Simulation summary

## TaMo₃CN in Cm
r²SCAN results
cell parameter a: 10.05 Å
b lattice parameter: 2.942 Å
lattice constant c: 5.167 Å
crystallographic density D_x: 10.92 g cm⁻³
average nearest-neighbour interatomic distance: 2.111 Å
conventional unit-cell parameter β: 99.80 °